Formula, Space group, Functional, Result
Sr2AgAl7, P4mm, DFT (r2SCAN), unscreened plasma energy of free electrons 3.98 eV; least unscreened plasma energy over polarisations 1.42 eV; lowest plasmon 12.71 eV; plasmonic quality −ε1/ε2 at 633 nm 0.05; sunlight absorbed by an opaque piece 40 %; daylight through a 10 nm film 17 %
Zn2CuTeO6, No. 14, r2SCAN+U, nearest neighbours (Cu–O) 1.87 Å; nearest neighbours (Te–O) 1.91 Å; nearest neighbours (Zn–O) 2.01 Å
BOS, No. 1, r2SCAN+rVV10, electron mass (along a) 0.13 m_e; electron mass (at 12° from the normal to the ab plane) 39 m_e; electron mass (at 22° from the normal to the ac plane) 49 m_e
Ca-Au-Zn compound CaAu2Zn6, No. 123, DFT (r2SCAN), shear modulus 26.7 GPa; Young's modulus 72.6 GPa; Poisson ratio 0.36; density 8.82 g/cm³; hydrostatic bulk modulus 83.2 GPa; universal anisotropy index 1.4